When KInO2 (P63/mmc) (+2% biaxial strain in the (11-20) plane, other dimensions held) is calculated with r²SCAN, the static εr is 10.5.
We ran r²SCAN on orthorhombic Cd₄Bi₆O₁₃ (Amm2, no. 38) (same cell size and shape as Ca₄Bi₆O₁₃) and found that its static εr is 28.1.